Simulation summary

## Lu<sub>3</sub>La<sub>2</sub>P<sub>4</sub> in R-3m
GGA-PBE results
ΔE<sub>f</sub>: -1.36 eV/atom

## AlFe<sub>4</sub>LiO<sub>8</sub> in C2/m
r2SCAN+U results
magnetic moment per atom: 0.00 μB/atom
observed: Li(Fe0.8Al0.2)5O8 (alloy): saturation moment per atom = 0.0886 μB (absolute saturation, 0 K)

## B20 manganese monosilicide
r²SCAN results
maximum atomic magnetic moment μ<sub>max</sub>: 2.19 μ_B
magnetization: 1.00 T
absolute DOS spin polarization at E<sub>F</sub>: 67 %
energy change from FM to the most stable non-FM ordering: 59 meV per magnetic atom
observed: ordered moment = 0.4 μB (B20, for Mn, approximate, low-temperature helical phase), saturation magnetisation = 0.205 T (B20, bulk)

## TiHfAc<sub>2</sub>O<sub>6</sub> in P2<sub>1</sub>/c
r²SCAN results
maximum atomic magnetic moment μ<sub>max</sub>: 1.15 μ_B
magnetization: 0.00 T
energy change from FM to the most stable non-FM ordering: -25 meV per magnetic atom

## ThMnI<sub>6</sub> in C2
r2SCAN+U+rVV10 results
magnetic moment per atom: 0.00 μB/atom

## AlSr<sub>2</sub>SbO<sub>6</sub> in P6<sub>3</sub>mc
r²SCAN results
ΔE<sub>f</sub>: -2.71 eV/atom

## Ba2TaMoO6 in P4/mmm
r²SCAN results
magnetic moment per atom: 0.00 μB/atom

## MgCa in Pm-3m
r²SCAN results
magnetic moment per atom: 0.00 μB/atom

## Cs2CoBr4 in Pnma
r²SCAN results
theoretical smallest valence-to-conduction band separation at the same k-point: 2.09 eV

## NiTa<sub>2</sub>Si<sub>2</sub> in Immm, compare: mixture
GGA-PBEsol results
E<sub>g</sub> (PBEsol): 0.00 eV

## AgLaO<sub>2</sub> in R-3m
the Bethe-Salpeter equation (on r2SCAN's bands) results
E<sub>b</sub>^BSE (lowest singlet exciton): 0.564 eV
E(first bright exciton) − E(S<sub>1</sub>): 0.000 meV
offset above S<sub>1</sub> of the lowest singlet exciton that is not optically dark: 0.000 meV
total oscillator strength of the lowest bright exciton: 8.00 per nm³
oscillator strength f of the lowest-energy bright exciton, maximized over light polarization: 12.0 per nm³

## Mn<sub>3</sub>Cu<sub>2</sub>O<sub>8</sub> in C2/m
r²SCAN results
K<sub>0</sub>: 161 GPa